Task: estimate the GGA-PBEsol result for P2RhZn [R3m, rhombohedral].
Answer: cell volume per atom 18.4 Å^3/atom